Simulation summary

WRhPtNi (I-4m2), (100) surface, 9.5 Å film
functional: hybrid DFT (HSE06)
remark: doubtful: it includes the strain energy of another functional's geometry
E_surf: 2.99 J/m2

Rb₂AgCoCl₆(10-10) surface (P-3m1), d_slab = 17.8 Å
functional: WC
calculated minimum direct band gap: 0.802 eV

Y3RuGa3Ge2 (P31m), neutral Ge-on-Ga antisite, 27-atom cell
functional: DFT (r2SCAN)
D(E) averaged from about 0.4 eV below to about 0.4 eV above E_F: 0.268 states/eV per atom

K2CeCu2S4 (C2/m)
functional: DFT (r2SCAN)
heat of formation: -1.39 eV/atom

chalcopyrite GaAlAs2 (I-42d), neutral Ga-on-Al antisite, 40-atom cell
functional: r2SCAN0
calculated largest gap near E_F: 2.889 eV
calculated E_LUMO − E_HOMO: 2.889 eV

Au₄Al₃ (I4/mmm)
functional: r2SCAN+SOC
D(E) averaged from about 0.2 eV below to about 0.2 eV above E_F: 0.123 states/eV per atom

NiCu₃(11-20) surface (P-6m2), d_slab = 5.0 Å
functional: DFT-LDA
calculated band gap: 0.00 eV
expt.: bulk Cu0.75Ni0.25 (alloy, Fm-3m): band gap 0 eV (metallic, no gap)

BaGe3TeSe3 (Cm)
functional: DFT (PBEsol)
mean atomic volume: 26.6 A^3/atom